Tricarbonyl(2,3-dimethylbutadiene)ruthenium adsorbed on a full inhibitor layer of butylphosphonic acid (bound by BuPO3H2 → PC4H10O3* + ½ H2; 5.7 per nm²) on bare Ru(0001) (1.57 nm² cell, gas at 10 Pa) was studied in transition-state theory on r2SCAN+rVV10 (remark: not checked against measurements; the reference layer relaxed to a lower form; with estimated vibrations), where its log10 of the equilibrium fractional coverage by the intact molecule, ignoring reactions (250 °C) equals -9.6. Aniline adsorbed on hydroxylated m-ZrO2(-111) surface (4.5 bridging OH/nm²) (A = 1.33 nm², P = 10 Pa) was studied in transition-state theory on optB88-vdW//r2SCAN+rVV10 (remark: not checked against measurements; includes a rearrangement of the surface), where its log10 of the equilibrium fractional coverage by the intact molecule, ignoring reactions (250 °C) equals 0.0. Imidazole adsorbed on Cu(111) (clean surface) (A = 0.88 nm², P = 10 Pa) was studied in transition-state theory on optB88-vdW//r2SCAN+rVV10 (remark: not checked against measurements), where its log10 of the equilibrium fractional coverage by the intact molecule, ignoring reactions (250 °C) equals -4.8. Within transition-state theory on optB88-vdW//r2SCAN+rVV10, MoCl5 adsorbed on a full inhibitor layer of hexafluoroacetylacetone (enol) (bound by Hhfac + NH2* → C5HO2F6* + NH3; 1.7 per nm²), less one molecule per cell, on amorphous Si3N4 surface with 4.3 NH2 nm⁻² and 4.3 NH nm⁻² (A = 1.16 nm², P = 10 Pa) (remark: not checked against measurements; one patch of a glass that a learned potential made; the slab has a lower form; with estimated vibrations) is found to have a log10 of the equilibrium fractional coverage by the intact molecule, ignoring reactions (400 °C) of -4.0. MoO2Cl2 adsorbed on a full inhibitor layer of 1,3-dimethylimidazol-2-ylidene (bound by IMe → C5H7N2* + ½ H2; 2.6 per nm²), less one molecule per cell, on bare Mo(110) (1.54 nm² cell, gas at 10 Pa) was studied in transition-state theory on rev-vdW-DF2//r2SCAN+rVV10 (remark: not checked against measurements; its electronic state is in doubt; with estimated vibrations), where its log10 of the equilibrium fractional coverage by the intact molecule, ignoring reactions (400 °C) equals 0.0. WCl5 adsorbed on a-HfO2 with a surface OH coverage of 6.7 per nm² (A = 1.19 nm², P = 10 Pa) was studied in transition-state theory on ωB97M-V//r2SCAN+rVV10 (remark: not checked against measurements; includes a rearrangement of the surface; one patch of a glass that a learned potential made), where its log10 of the equilibrium fractional coverage by the intact molecule, ignoring reactions (250 °C) equals 0.0. CF3C2H4SH adsorbed on SiOCH, modeled as methylated amorphous SiO2 with 2.8 Si-CH3 and 1.4 OH per nm² (A = 1.45 nm², P = 10 Pa) was studied in transition-state theory on HSE06-D3(BJ)//r2SCAN+rVV10 (remark: not checked against measurements; one patch of a glass that a learned potential made; the slab may have a lower form), where its log10 of the equilibrium fractional coverage by the intact molecule, ignoring reactions (250 °C) equals -7.0. Within transition-state theory on rev-vdW-DF2//r2SCAN+rVV10, HfCl4 adsorbed on a full inhibitor layer of (dimethylamino)trimethylsilane (bound by SiMe3(NMe2) + H* → SiC3H9* + C2H7N; 3.9 per nm²), less one molecule per cell, on a-Ta2O5 with a surface OH coverage of 4.7 per nm² (A = 1.27 nm², P = 10 Pa) (remark: not checked against measurements; one patch of a glass that a learned potential made; the slab has a lower form; with estimated vibrations) is found to have a log10 of the equilibrium fractional coverage by the intact molecule, ignoring reactions (250 °C) of -7.9. Mo(CO)6 adsorbed on a full inhibitor layer of butanoic acid (bound by nPrCOOH + OH* → C4H7O2* + H2O; 4.5 per nm²), less one molecule per cell, on amorphous Al2O3 with 7.2 OH per nm² (1.11 nm² cell, gas at 10 Pa) was studied in transition-state theory on ωB97M-V//r2SCAN+rVV10 (remark: not checked against measurements; one patch of a glass that a learned potential made; the reference layer relaxed to a lower form; the slab has a lower form; with estimated vibrations), where its log10 of the equilibrium fractional coverage by the intact molecule, ignoring reactions (250 °C) equals -4.0. Within transition-state theory on r2SCAN+rVV10, (cyclopentadienyl)trimethoxohafnium adsorbed on W(110) (clean surface) (A = 1.13 nm², P = 10 Pa) is found to have a log10 of the equilibrium fractional coverage by the intact molecule, ignoring reactions (250 °C) of 0.0. Within transition-state theory on ωB97M-V//r2SCAN+rVV10, (1-ethyl-1,4-cyclohexadiene)(ethylbenzene)ruthenium adsorbed on AlN(0001) with every outermost Al atom capped, 75% by NH2 and 25% by NH3 (A = 1.00 nm², P = 10 Pa) (remark: not checked against measurements; crowded by its periodic images; the polar slab has an unscreened field) is found to have a log10 of the equilibrium fractional coverage by the intact molecule, ignoring reactions (250 °C) of -5.0. HfCl4 adsorbed on a full inhibitor layer of bis(dimethylamino)dimethylsilane (bound by SiMe2(NMe2)2 → SiC6H17N2* + ½ H2; 1.2 per nm²), less one molecule per cell, on Pt(111) (clean surface) (A = 1.67 nm², P = 10 Pa) was studied in transition-state theory on optB88-vdW//r2SCAN+rVV10 (remark: not checked against measurements; a better pose may have been missed; with estimated vibrations), where its log10 of the equilibrium fractional coverage by the intact molecule, ignoring reactions (250 °C) equals 0.0. Bis(ethylbenzene)molybdenum adsorbed on a full inhibitor layer of bis(dimethylamino)dimethylsilane (bound by SiMe2(NMe2)2 → SiC4H12N* + C2H6N*; 1.1 per nm²) on bare TiN(100) (1.78 nm² cell, gas at 10 Pa) was studied in transition-state theory on optB88-vdW//r2SCAN+rVV10 (remark: not checked against measurements; a structure isn't fully relaxed; with estimated vibrations), where its log10 of the equilibrium fractional coverage by the intact molecule, ignoring reactions (250 °C) equals -5.7. Within transition-state theory on ωB97M-V//r2SCAN+rVV10, aniline adsorbed on Si(100)-(2×1), with one H on each dimer atom (1.18 nm² cell, gas at 10 Pa) (remark: not checked against measurements) is found to have a log10 of the equilibrium fractional coverage by the intact molecule, ignoring reactions (250 °C) of -8.4. Tetrakis(ethylmethylamido)hafnium adsorbed on amorphous Si2N2O slab bearing NH2 (1.7 nm⁻²), OH (3.4 nm⁻²) and NH (3.4 nm⁻²) (A = 1.18 nm², P = 10 Pa) was studied in transition-state theory on r2SCAN+rVV10 (remark: not checked against measurements; crowded by its periodic images; one patch of a glass that a learned potential made; the slab has a lower form), where its log10 of the equilibrium fractional coverage by the intact molecule, ignoring reactions (250 °C) equals -6.3. HfCl4 adsorbed on a full inhibitor layer of acetic acid (bound by AcOH + OH* → C2H3O2* + H2O; 5.7 per nm²), less one molecule per cell, on wurtzite CoO(0001) with 5.7 bridging OH per nm² (a model of cobalt's native oxide) (1.40 nm² cell, gas at 10 Pa) was studied in transition-state theory on HSE06-D3(BJ)//r2SCAN+rVV10 (remark: not checked against measurements; with estimated vibrations), where its log10 of the equilibrium fractional coverage by the intact molecule, ignoring reactions (250 °C) equals 0.0. Within transition-state theory on optB88-vdW//r2SCAN+rVV10, MoCl5 adsorbed on a full inhibitor layer of trimethoxy(propyl)silane (bound by Si(nPr)(OMe)3 → SiC5H13O2* + CH3O*; 1.3 per nm²) on bare C54-TiSi2(001) (1.57 nm² cell, gas at 10 Pa) (remark: not checked against measurements; the inhibitors move aside, over an unknown barrier; the slab has a lower form; with estimated vibrations) is found to have a log10 of the equilibrium fractional coverage by the intact molecule, ignoring reactions (400 °C) of 0.0.